Calculated properties

According to r²SCAN, BaTcSiO5 [Pnnm] has a calculated band gap of 1.62 eV. According to HSE06, BiNiO2F [Imma] has a calculated least direct gap of 2.87 eV. According to HSE06, MgZnSe2 [Pmn21] has a calculated band gap of 2.98 eV. According to r²SCAN, Ga2Ge7 [#53] has a net magnetic moment of 0.00 μB per atom. According to r²SCAN+U, Mg9CuO10 [#12] has a largest atomic moment of 0.72 μB, a magnetisation of 0.00 T and a lead of parallel spins over the best other order of -1 meV per magnetic atom. According to HSE06+D3, Ir2CoS5 [#15] (remark: the magnetic order is undecided) has a net magnetic moment of 0.12 μB per atom. At the r²SCAN+U level, Al2MnNiO6 [#146] shows a bulk modulus of 236 GPa. According to r²SCAN+rVV10, YPSe3 [Pna21] has a formation energy of -1.08 eV per atom. According to r²SCAN, Zn9Pd2Ca3 [#71] has a shear modulus of 29 GPa and a Young's modulus of 77 GPa. According to r²SCAN, Sn4Ni4Fe [#194] has a largest atomic moment of 2.24 μB, a magnetisation of 0.00 T, a size of the spin polarisation at Fermi level of 0.00 % and a lead of parallel spins over the best other order of -119 meV per magnetic atom. According to AFQMC on cohesion (with the RPA's size correction), LiBe4N3 [R-3m] has a cohesive energy by AFQMC of 4.90 eV per atom and a share of the cohesive energy that comes from correlation of 31 %. According to r²SCAN, Al14V12La5 [#115] has a density of 4.76 g/cm³, a cohesive energy of 4.23 eV/atom and a states at Fermi level of 0.675 per eV per atom. According to PET-MAD, harmonic, on a structure that the potential relaxed and DFT didn't, Sc2CaSrO5 [#63] has a lowest optical phonon at Γ (negative if imaginary) by a learned potential of 77 cm⁻¹, a highest phonon at Γ without the LO shift by a learned potential of 681 cm⁻¹, a lowest phonon among the waves that double the cell (negative if imaginary) by a learned potential of 48 cm⁻¹, a most imaginary phonon (negative, or 0 if there is none) by a learned potential of 0 cm⁻¹, a top of the phonon spectrum by a learned potential of 681 cm⁻¹ and a mean phonon frequency by a learned potential of 321 cm⁻¹. According to r²SCAN+U, NiZnSrO3 [#59] has a volume of 12.1 Å³ per atom. At the DD-r²SCANH with spin-orbit coupling level, Ag2Se [#129] shows an excess of the least direct gap over the band gap by DD-r2SCANH of 0.92 eV. At the r²SCAN level, Mo3Hf2O10 [#14] (nonmagnetic calculation) shows a volume of 11.2 Å³ per atom.